First-principles data

Task: estimate the DFT-HSE06 result for cubic In4MgO8Zn [F-43m] ([111] axis strained uniaxially by -2.25%).
Answer: theoretical smallest direct gap 3.262 eV

Q: What does evGW0@r2SCAN give for Cs4RbCuO2Te [P4/mmm] (+2.25% shear strain between [110] and [001])?
A: The theoretical smallest direct gap is 1.970 eV.

Q: What does LC-ωPBE give for Ca3N2 [P63/mmc]?
A: The theoretical smallest direct gap is 7.320 eV.
In the lab, Ca3N2 (α, anti-bixbyite, Ia-3) shows a band gap of 1.55 eV.

Q: What does TASK give for CsBiIn2Br6 [R3]?
A: The theoretical smallest direct gap is 3.616 eV.

Task: estimate the GLLB-SC result for NiAs-type BaO [P63/mmc].
Answer: theoretical smallest direct gap 5.368 eV
When BaO (NaCl type, Fm-3m) is measured, the smallest direct gap is 3.98 eV (single crystal, 2 K, direct gap at X point).

Task: estimate the r2SCAN+SOC result for Cs2KIrH6 [Fm-3m].
Answer: theoretical smallest direct gap 2.795 eV

Task: estimate the DFT-HSE06 result for triclinic AlGaS2SeTeZn [P1].
Answer: theoretical smallest direct gap 2.491 eV

Task: estimate the DFT-HSE06 result for rhombohedral GaSb [R-3m].
Answer: theoretical smallest direct gap 0.716 eV
Experimentally, GaSb (zinc-blende, F-43m) has a band gap of 0.68 eV (direct).